Computed values

crystal	space group	system	functional	remark	result
monoclinic ZrO2	P21/c	interstitial N, charge +2, C1 symmetry, local vibrational mode: the 2nd highest of 2, an asymmetric O-N-O stretch	HSE06 at r2SCAN's lattice	its lab check passed, but had no case like this	harm. freq. 1029 cm^-1
alpha-quartz SiO2	-	substitutional carbon impurity at the oxygen site next to a substitutional carbon impurity at the silicon site, charge 0, C1 symmetry, local vibrational mode: the 2nd highest of 3	r²SCAN	its lab check passed, but had no case like this	harm. freq. 1334 cm^-1; harmonic wavenumber for ¹²C → ¹³C isotopic substitution at both C sites of the defect 1308 cm^-1
clean, 2×1-reconstructed (001) face of silicon	-	band of the scissor of PH2 bonded to Si (one mode per cell) at the reacting site after the step PH3(g) → PH2* + H* (at the two atoms of one dimer (bare Si and bare Ge)), cell area 2.4 nm²	rev-vdW-DF2	the product may have lower forms	harm. freq. 1043 cm^-1
α-Al2O3	#167	substitutional carbon impurity at the oxygen site next to a substitutional magnesium impurity at the aluminum site, charge +1, C1 symmetry, local vibrational mode: the only one	r²SCAN	its lab check passed, but had no case like this; may lie within the host's longitudinal optical band	harm. freq. 907 cm^-1; vibrational frequency in the harmonic approximation with the defect's C labelled as ¹³C rather than ¹²C 888 cm^-1
β-Si3N4(0001) with 6.0 NH2 and 6.0 NH per nm²	-	band of the C-H stretch of CH2 bonded to C and N (the higher in wavenumber of 2 such; 2 modes per cell) at the reacting site after the step N-H* + Hf(NEtMe)4 → N-Hf(NEtMe)3* + HNEtMe, 1.5 nm² cell	PBEsol	such values missed their lab check in r2SCAN+rVV10; the product may have lower forms	intensity-weighted average harmonic wavenumber 2968 cm^-1
2H-MoS2	P63/mmc	interstitial H next to interstitial H, 2H polytype, at the measured lattice, charge 0, Ci symmetry, local vibrational mode: the 2nd highest of 4, mainly a rattling of the whole H2 molecule	RPBE	-	harm. freq. 687 cm^-1
clean Si0.75Ge0.25(001)-2×1	-	band of the rock of SiH2 bonded to two Si (mixed with the wag of H bonded to two Si; motion of the slab's own bonds; the higher in wavenumber of 2 such; one mode per cell) at the reacting site after the step Si2H6(g) → Si2H5* + H* (at the two atoms of one dimer (bare Si and bare Si)), cell area 2.4 nm²	r2SCAN+rVV10	the product may have lower forms	harm. freq. 489 cm^-1
GaN(10-10) passivated with one OH group on every outermost Ga and one H atom on every outermost N	-	band of the torsion of OH bonded to Ga (mixed with the skeletal bend at NH bonded to three Ga; 6 modes per cell), cell area 1.0 nm²	rev-vdW-DF2	less sure, as it couples to atoms that were held	intensity-weighted average harmonic wavenumber 494 cm^-1
monoclinic HfO2	#14	carbon at an interstitial site, charge +1, C1 symmetry, local vibrational mode: the highest of 2	RPBE at r2SCAN's lattice	its lab check passed, but had no case like this	harm. freq. 995 cm^-1
4H-SiC	P63mc	Mg on Si's site, 4H polytype, charge -2, C3v symmetry, local vibrational mode: the 3rd highest of 4, mostly of atoms other than the defect's Mg, degenerate, in a phonon gap	HSE06 at r2SCAN's lattice	its lab check passed, but had no case like this	harm. freq. 701 cm^-1
Ge(100)-(2×1):H,OH (one of each per dimer, OH at the same end of every dimer in a row)	-	band of the Hf-N stretch of N bonded to two C and Hf (mixed with the skeletal bend at CH2 bonded to C and N; the 3rd highest in wavenumber of 3 such; one mode per cell) at the reacting site after the step O-H* + Hf(NEtMe)4 → O-Hf(NEtMe)3* + HNEtMe, cell area 1.3 nm²	r2SCAN+rVV10	the product may have lower forms	harm. freq. 406 cm^-1; harmonic band position after H → D exchange 359 cm^-1
HfZrO4	#7	hydrogen at an interstitial site next to hydrogen at an interstitial site, polar orthorhombic phase, Hf and Zr in alternate (001) planes, charge 0, C1 symmetry, local vibrational mode: the 3rd highest of 4, mainly a rattling of the whole H2 molecule	r²SCAN	-	harm. freq. 964 cm^-1
AlN(10-10) passivated with one NH2 group on every outermost Al and one H atom on every outermost N	-	band of the antisymmetric N-H stretch of hydrogen-bonded NH2 bonded to Al (one mode per cell) at the reacting site after the step N-H* + Hf(NMe2)4 → N-Hf(NMe2)3* + HNMe2, cell area 0.9 nm²	r2SCAN+rVV10	noisy force constants; the product may have lower forms	harm. freq. 3544 cm^-1; harmonic band position after H → D exchange 2604 cm^-1
gaseous POBr2⁺	-	singlet, cation of: dibromooxophosphorus	ωB97X-D3(BJ)	-	mode 1 harmonic frequency (6 modes sorted low to high) 148 cm^-1; mode 2 harmonic frequency (6 modes sorted low to high) 280 cm^-1; mode 3 harmonic frequency (6 modes sorted low to high) 287 cm^-1; mode 4 harmonic frequency (6 modes sorted low to high) 408 cm^-1; mode 5 harmonic frequency (6 modes sorted low to high) 615 cm^-1; mode 6 harmonic frequency (6 modes sorted low to high) 1411 cm^-1
gaseous MoOCl	-	name: chlorooxomolybdenum	ωB97X-D3(BJ)	-	mode 1 harmonic frequency (3 modes sorted low to high) 150 cm^-1; mode 2 harmonic frequency (3 modes sorted low to high) 407 cm^-1; mode 3 harmonic frequency (3 modes sorted low to high) 1058 cm^-1